Calculated properties

According to r2SCAN meta-GGA, LaAu11Zn [C2/m] has a plasma frequency of 4.49 eV, a rms Fermi velocity of 7.34 ×10⁵ m/s, a resistivity times mean free path of 19.0 ×10⁻¹⁶ Ω m², a lowest plasma frequency of 3.65 eV, a highest plasma frequency of 5.16 eV and a resistivity times mean free path along best axis of 15.2 ×10⁻¹⁶ Ω m².

At the r2SCAN+rVV10 shifted to the HSE06 gap level, CsGaHfCl6 [P-31c] shows an onset of direct absorption at 1 per μm of 4.29 eV, a theoretical onset above band gap of 0.04 eV, an onset of direct absorption at 10 per μm of 4.29 eV, a direct absorption at 589 nm of 0.00 per μm and an efficiency of an ideal solar cell 0.5 μm thick by direct absorption of 0.0 %.